Calculated properties

AlAs5Ga3In3P2 in Cm / DFT (LDA) (remark: doubtful: it includes the strain energy of another functional's geometry) / ΔH_mix relative to In3Al4P2As5 (Cm) and In3Ga4P2As5 (Cm) 0.028 meV atom⁻¹